Computed values

r2SCAN predicts that Sc2MgIr3 [Cmmm, #65] has a states at Fermi level with spin-orbit coupling of 0.29 per eV per atom and a cohesive energy with spin-orbit coupling of 5.70 eV/atom. r2SCAN predicts that ScTa5C5 [C2/m, #12] has a states at Fermi level with spin-orbit coupling of 0.29 per eV per atom and a cohesive energy with spin-orbit coupling of 7.99 eV/atom. r2SCAN gives MgAu5Zn [P4/mmm, #123] a states at Fermi level with spin-orbit coupling of 0.30 per eV per atom. r2SCAN gives La2FePt3Si4 [P-4m2, #115] a states at Fermi level with spin-orbit coupling of 0.41 per eV per atom and a cohesive energy with spin-orbit coupling of 5.67 eV/atom. r2SCAN gives MoCo2Ir [Amm2] a states at Fermi level with spin-orbit coupling of 0.54 per eV per atom. r2SCAN predicts that Y2RhAu [P4/mmm, #123] has a states at Fermi level with spin-orbit coupling of 0.55 per eV per atom. r2SCAN predicts that Hf3Ni2Ir [Cmmm] has a states at Fermi level with spin-orbit coupling of 0.62 per eV per atom and a cohesive energy with spin-orbit coupling of 6.22 eV/atom. r2SCAN gives Y2PdPt2 [P4/mbm, #127] a states at Fermi level with spin-orbit coupling of 0.43 per eV per atom. r2SCAN gives Zn3Sn [P-1] a states at Fermi level with spin-orbit coupling of 0.25 per eV per atom. r2SCAN predicts that YbAu2 [I4/mmm] has a states at Fermi level with spin-orbit coupling of 1.94 per eV per atom. r2SCAN predicts that Pd2Te2Se [P2_1/m, #11] has a states at Fermi level with spin-orbit coupling of 0.48 per eV per atom. r2SCAN gives FeIrSi [Pnma, #62] a states at Fermi level with spin-orbit coupling of 0.56 per eV per atom and a cohesive energy with spin-orbit coupling of 5.61 eV/atom. r2SCAN predicts that YRhSn3 [I4mm] has a states at Fermi level with spin-orbit coupling of 0.30 per eV per atom. r2SCAN gives Ta3MnAl2C [Fd-3m, #227] a states at Fermi level with spin-orbit coupling of 0.31 per eV per atom and a cohesive energy with spin-orbit coupling of 6.35 eV/atom. r2SCAN gives Ca2NiPd3Sb4 [P-4m2, #115] a states at Fermi level with spin-orbit coupling of 0.46 per eV per atom. r2SCAN predicts that La2Pd3PtZn4 [P-4m2, #115] has a states at Fermi level with spin-orbit coupling of 0.48 per eV per atom. r2SCAN predicts that AuTi3S6 [R-3, #148] has a states at Fermi level with spin-orbit coupling of 0.35 per eV per atom. r2SCAN gives Ba2Sr2Au3 [I2_13, #199] a states at Fermi level with spin-orbit coupling of 0.64 per eV per atom. r2SCAN gives Ba2MgSn3 [Cm, #8] a states at Fermi level with spin-orbit coupling of 0.10 per eV per atom. r2SCAN gives Sc3PtAl3Si2 [P-62m, #189] a states at Fermi level with spin-orbit coupling of 0.41 per eV per atom and a cohesive energy with spin-orbit coupling of 5.07 eV/atom. r2SCAN predicts that Pt8Ga2Ge [C2/m, #12] has a states at Fermi level with spin-orbit coupling of 0.41 per eV per atom. r2SCAN predicts that MgHf2Zn6 [P6/mmm, #191] has a states at Fermi level with spin-orbit coupling of 0.34 per eV per atom and a cohesive energy with spin-orbit coupling of 2.73 eV/atom. r2SCAN gives GaSn2 [C2/m, #12] a states at Fermi level with spin-orbit coupling of 0.49 per eV per atom. r2SCAN+rVV10 gives CaLa2Bi3 [Immm, #71] a states at Fermi level with spin-orbit coupling of 0.44 per eV per atom. r2SCAN+rVV10 predicts that Na3CePa2Se6 [C2/m, #12] has a states at Fermi level with spin-orbit coupling of 0.38 per eV per atom. r2SCAN predicts that Mg2Rh4Pt2B [I4/mmm, #139] has a states at Fermi level with spin-orbit coupling of 0.71 per eV per atom and a cohesive energy with spin-orbit coupling of 5.04 eV/atom. r2SCAN+rVV10 gives Cu2IBr4 [P1, #1] a states at Fermi level with spin-orbit coupling of 0.26 per eV per atom. r2SCAN gives MnCoNiSb [F-43m, #216] a states at Fermi level with spin-orbit coupling of 0.59 per eV per atom. r2SCAN predicts that Li3CeTh2Se6 [C2/m, #12] has a states at Fermi level with spin-orbit coupling of 0.60 per eV per atom. r2SCAN predicts that HfRhIn5 [P4/mmm, #123] has a states at Fermi level with spin-orbit coupling of 0.36 per eV per atom. r2SCAN+rVV10 predicts that La6SbP2S3 [C2/m] has a states at Fermi level with spin-orbit coupling of 0.37 per eV per atom. r2SCAN predicts that CaAg4Au8 [I4/mmm, #139] has a states at Fermi level with spin-orbit coupling of 0.25 per eV per atom.